Rh<sub>2</sub>Ir (001) surface (space group I4<sub>1</sub>/amd, #141), 5.7-Å-thick slab / DFT (PBEsol) / density of states within about 0.2 eV of the Fermi level 1.456 states/eV per atom
HfNb2Ga2 (space group P4/mbm), (100) surface, 14.0 Å film / DFT (PBEsol) / density of states within about 0.2 eV of the Fermi level 0.927 states/eV per atom